Computed values

Crystal & Space group & Functional & Remark & Result \\
\hline
orthorhombic Mg1 Sc1 Zn2 & Cmcm & DFT-r2SCAN & - & absorptive part of the interband relative permittivity at 0.5 eV 96; absorptive part of the interband relative permittivity at 0.75 eV 38; absorptive part of the interband relative permittivity at 1 eV 28; absorptive part of the interband relative permittivity at 1.25 eV 24; absorptive part of the interband relative permittivity at 1.5 eV 19; absorptive part of the interband relative permittivity at 2 eV 13 \\
tetragonal As2 Co4 Hf1 & P4$_2$/mnm & DFT-r2SCAN & - & per-atom electron population of the occupied Hf(5d) states 3.3; normalized first moment of the occupied Hf 5d projected density of states about E$_F$ -3.16 eV; per-atom electron population of the occupied Co(3d) states 7.8; normalized first moment of the occupied Co 3d projected density of states about E$_F$ -2.37 eV; per-atom electron population of the occupied As(4s) states 1.5; normalized first moment of the occupied As 4s projected density of states about E$_F$ -12.93 eV \\
Rh2Se3 & R-3c & DFT-r2SCAN & - & λ$_{dip}$ (reflectance) 660 nm; R at the reflectance dip 49 % \\
WPt6Au & P4/mmm & DFT-r2SCAN & metallic, and in good metals electrons carry most of the heat & ratio of bulk modulus to shear modulus 3.30; longitudinal wave speed c$_L$ 4.19 km/s; transverse acoustic velocity 1.94 km/s; average acoustic velocity 2.19 km/s; Debye temperature (Θ$_D$) 261 K; κ$_{min}$ 0.72 W m-1 K-1 \\